Simulation summary

Ag1 Ga6 [P4/mmm] / r2SCAN meta-GGA / incompressibility 65 GPa
F6 Hg1 La1 Na1 [P3] / r2SCAN meta-GGA / per-atom electron population of the occupied La(5d) states 0.9 / occupied La 5d band centre relative to the VBM -2.19 eV / per-atom electron population of the occupied La(4f) states 0.2 / occupied La 4f band centre relative to the VBM -1.52 eV / per-atom electron population of the occupied Hg(5d) states 10 / occupied Hg 5d band centre relative to the VBM -2.93 eV
Ca2 Cr1 O6 Re1 [P21/c] / r²SCAN+U / intraband plasma frequency 0.30 eV / root mean square (RMS) electron velocity on the Fermi surface 0.73 ×10⁵ m/s / λ × ρ0 436 ×10⁻¹⁶ Ω m² / ωp,min 0.27 eV / ωp,max 0.33 eV / resistivity × MFP along the best axis 367 ×10⁻¹⁶ Ω m²
Au1 Pd2 Zn9 [P4/mmm] / r2SCAN meta-GGA / calculated VBM–CBM gap 0.0 eV
RbAg2AsS4 [I222] / r²SCAN+rVV10 / nearest-neighbour As–S distance 2.18 Å / nearest-neighbour Ag–S distance 2.48 Å / nearest-neighbour Rb–S distance 3.28 Å
Cs2PbZn2Te4 [C2/m] / r²SCAN+rVV10 / ⟨q_Bader⟩(Cs) 0.76 e / ⟨q_Bader⟩(Pb) 0.80 e / ⟨q_Bader⟩(Zn) 0.59 e / ⟨q_Bader⟩(Te) -0.87 e
Al1 Co4 Ge1 [Pmc21] / r2SCAN meta-GGA / Vzz at the Al nucleus 1.13 ×10²¹ V/m² / (Vxx − Vyy)/Vzz at the Al site 0.80 / magnitude of CQ(Al) 4.02 MHz / highest NQR transition frequency for Al 1.10 MHz / Vzz at the Ge nucleus 4.94 ×10²¹ V/m² / (Vxx − Vyy)/Vzz at the Ge site 0.32
Ir1 Rh1 Sr2 Zn6 [R-3m] / r2SCAN meta-GGA / density of states at the Fermi energy 0.31 per eV per atom
P1 Pt6 Y2 [R-3m] / r2SCAN meta-GGA / per-atom electron population of the occupied Y(4d) states 2.0 / centroid of the occupied Y 4d PDOS (EF = 0) -3.51 eV / per-atom electron population of the occupied Pt(5d) states 8.9 / centroid of the occupied Pt 5d PDOS (EF = 0) -3.76 eV / per-atom electron population of the occupied P(3p) states 3.4 / centroid of the occupied P 3p PDOS (EF = 0) -6.25 eV
Ba4 Y1 Zn5 [P4/mmm] / r2SCAN meta-GGA / intraband plasma frequency 3.95 eV / root mean square (RMS) electron velocity on the Fermi surface 5.09 ×10⁵ m/s / λ × ρ0 16.7 ×10⁻¹⁶ Ω m² / ωp,min 2.80 eV / ωp,max 4.42 eV / resistivity × MFP along the best axis 13.3 ×10⁻¹⁶ Ω m²
Ge2 Ir1 La8 [C2/m] / r2SCAN meta-GGA / net magnetic moment μ 0.0 Bohr magnetons per atom
F6 In1 Ru1 [R-3] / r2SCAN meta-GGA / nearest-neighbour Ru–F distance 2.00 Å / nearest-neighbour In–F distance 2.08 Å
Ba1 Cu3 Zn2 [Cmcm] / r2SCAN meta-GGA / L* value 85 / a* coordinate in CIELAB color space -2 / colour coordinate b* 8 / chroma (C*ab) 8
Ag1 Cu3 Mn4 O12 [Im-3] / HSE06 hybrid DFT / calculated VBM–CBM gap 0.4 eV
Cs2 Sb1 Tl1 [Imm2] / HSE06 hybrid DFT / calculated direct band gap 0.89 eV / calculated Eg (with SOC) 0.30 eV / calculated minimum vertical band gap in the presence of SOC 0.61 eV
Ce3 Cl3 Nb1 O6 [P63/m] / r²SCAN+U / volume 15 Å3/atom